Simulation summary

We ran PBEsol+DMFT at 600 K with a fixed double counting, paramagnetic on V2P (space group Pnma) and found that its energy gap from paramagnetic DMFT is 0.0 eV, its DMFT mass renormalization is 1.3, its coefficient of the T-linear electronic heat capacity per formula unit in DMFT is 6.4 mJ/(mol K²), its max. local √⟨m_z²⟩ (DMFT) is 1.88 μ_B and its largest long-lived local moment along one axis in paramagnetic DMFT is 0.2 μ_B.